Simulation summary

vdW-DF2 gives trigonal IrTeBr (P3m1) (remark: without LO-TO splitting) a maximum zone-center phonon frequency (no LO-TO splitting) of 201 cm⁻¹.